Simulation summary

The neutral oxygen vacancy (next to 3 Cr and 1 Mn) in Cr$_{3}$FeMn$_{2}$O$_{8}$ (R$\bar{3}$m) (28-atom supercell) was studied in hybrid DFT (HSE06) (remark: doubtful), where its theoretical largest spacing between adjacent energy levels near the Fermi level equals 1.419 eV.

alpha-cristobalite silica was studied in DSH, where its theoretical largest spacing between adjacent energy levels near the Fermi level equals 10.72 eV and its theoretical HOMO-LUMO gap equals 10.72 eV. As measured, SiO2 (hexagonal, P3121) has a band gap of 8.9 eV (direct).

Within DFT (r2SCAN), Se substituting for S (next to 2 Cu and 2 Zr) in a sheet of Cu2ZrS3 (1 in 18) is found to have a theoretical largest spacing between adjacent energy levels near the Fermi level of 0.829 eV and a theoretical HOMO-LUMO gap of 0.829 eV.

A copper-on-zinc substitution in Cd$_{2}$S$_{3}$SeZn$_{2}$ (Fmm2) (10% Cu doping) was studied in hybrid DFT (HSE06), where its theoretical largest spacing between adjacent energy levels near the Fermi level equals 1.245 eV, its theoretical HOMO-LUMO gap equals 0.883 eV, its net magnetic moment of the simulation cell (spin only) equals 1 Bohr magnetons and its max. atomic spin moment m$_{s}$ equals 0.519 Bohr magnetons.

Within r2SCAN+D3(BJ)-ATM, Mg substituting for Ge in stannite Cu2CdGeSe4 (I-42m) (1 in 5) is found to have a theoretical largest spacing between adjacent energy levels near the Fermi level of 0.316 eV and a theoretical HOMO-LUMO gap of 0.000 eV. Experimentally, undoped Cu2CdGeSe4 (α, stannite type, I-42m) has a band gap of 1.2 eV.

Within DFT-LDA, a silicon-on-gallium substitution in Al$_{5}$As$_{6}$Ga (P$\bar{4}$m2) (1 out of 4) is found to have a theoretical largest spacing between adjacent energy levels near the Fermi level of 1.171 eV and a theoretical HOMO-LUMO gap of 0.000 eV.

A silicon-on-nitrogen substitution in H$_{6}$NC$_{2}$OCl (P2$_{1}$/m) (1 out of 4) was studied in r2SCAN+D4, where its theoretical largest spacing between adjacent energy levels near the Fermi level equals 2.045 eV and its theoretical HOMO-LUMO gap equals 1.711 eV.

Within AM05, K substituting for Cs in CsMg2Zn2As3 (P-4m2) (1 in 4) is found to have a theoretical largest spacing between adjacent energy levels near the Fermi level of 0.948 eV and a theoretical HOMO-LUMO gap of 0.948 eV.